Calculated properties

Compound & Space group & System & Theory & Distance from the Ag atom to its nearest neighbour, P (charge +1) [Å] & Distance from the Ag atom to its nearest neighbour, P (charge -1) [Å] \\
\hline
InAl3P4 & P-43m & interstitial Ag, an ordered alloy & DD-RSH-CAM & 2.53 & 2.44 \\